First-principles data

| Formula | Symmetry | Theory | Voigt–Reuss–Hill shear modulus [GPa] | Isotropic Young's modulus in the Voigt–Reuss–Hill (VRH) scheme [GPa] | Elastic constant C11 [GPa] | Elastic constant C12 [GPa] | Elastic constant C13 [GPa] | Elastic constant C33 [GPa] |
|---|---|---|---|---|---|---|---|---|
| GaAl4As2Sb3 | R3m | MACE-MPA-0+D3(BJ) (machine-learned potential) | 27.66 | 72.78 | 108.0 | 45.02 | 41.02 | 122.4 |